DFT results

* Sb<sub>2</sub>Si<sub>3</sub>S<sub>9</sub> (space group P6<sub>3</sub>/m), (0001) plane strained biaxially by +2%: rev-vdW-DF2 theoretical VBM–CBM gap 1.9 eV
* RbKC2O2 (space group Cmcm), -3% uniaxial strain along [010]: DD-r2SCANH theoretical minimum vertical band gap 5.233 eV
* AlTaK<sub>2</sub>O<sub>6</sub> (space group Fm-3m), uniaxial strain ε = -1.5% along [001]: HISS theoretical VBM–CBM gap 0.0 eV
* NiNa<sub>3</sub>O<sub>2</sub> (space group P4<sub>2</sub>/mnm): PBEsol density of states within about 0.4 eV of the Fermi energy 0.468 states/eV per atom, near-E<sub>F</sub> spin polarization -98.13 %, max. atomic spin moment m<sub>s</sub> 0.750 μ_B
* Ir<sub>4</sub>RhHf<sub>5</sub> (space group P4/mmm): r2SCAN mass per unit volume 17.07 g/cm^3, average nearest-neighbor distance 2.826 Å, cell parameter a 3.088 Å, cell parameter along the c axis 18.00 Å, ⟨d<sub>NN</sub>⟩ (Ir site, 8-fold coordination) 2.833 Å
* Pb<sub>3</sub>CdSe<sub>2</sub>Te<sub>2</sub> (space group R3m): HSE06 theoretical minimum vertical band gap 1.122 eV
* alpha-WB, (110) plane strained biaxially by +1%: r2SCAN+rVV10 density of states within about 0.2 eV of the Fermi energy 0.288 states/eV per atom
* SnCoIrMn (space group F-43m): PBEsol V/N 14 Å³ per atom
* Al<sub>5</sub>Cu<sub>2</sub>Ag<sub>2</sub>Co (space group Cm): HSE06 density of states within about 0.2 eV of the Fermi energy 0.216 states/eV per atom
* Cu<sub>2</sub>Co<sub>2</sub>Ti<sub>3</sub> (space group I4/mmm), at 12 GPa: PBEsol V/N 12 Å³ per atom
* hcp Ar (space group P63/mmc): r2SCAN+D4 (remark: doubtful) directionally averaged hole effective mass (harmonic mean) 2.845 m_0
* GaInAg<sub>4</sub> (space group Cmcm), (100) biaxial strain, ε<sub>∥</sub> = -1.5%, ε<sub>⊥</sub> = 0: HSE06 density of states within about 0.4 eV of the Fermi energy 0.190 states/eV per atom, strain energy 5.205 meV/atom, direction-averaged in-plane stress σ<sub>ip</sub> (positive for tension) -3.125 GPa
* Mo<sub>2</sub>Zr (space group Fd-3m), in the ZrCo<sub>2</sub> lattice: r2SCAN K<sub>0</sub> 548 GPa [measured: unstrained Mo2Zr (C15, Fd-3m): bulk modulus = 200.4 GPa (sample with 5% Mo second phase, 0.7% porosity, ultrasonic velocities)]
* RuTiSr<sub>2</sub>O<sub>6</sub> (space group P4/mmm), P4/mmm ordered phase, 67% dissimilar pairs: HSE06 density of states within about 0.4 eV of the Fermi energy 0.286 states/eV per atom
* Pb<sub>2</sub>AsP (space group Amm2): PBEsol V/N 26 Å³ per atom
* PuF3 (space group P63/mmc), +0.8% uniaxial strain along [11-20]: PBEsol cell parameter a 4.065 Å, cell parameter along the c axis 7.105 Å, mass per unit volume 9.774 g/cm^3, average nearest-neighbor distance 2.340 Å, minimum first-shell coordination distance d<sub>min</sub> of F 2.337 Å, maximum first-shell bond length around fluorine 2.663 Å [measured: unstrained PuF3 (P63/mmc): a = 4.095, c = 7.255 Å, density = 9.488 g/cm³]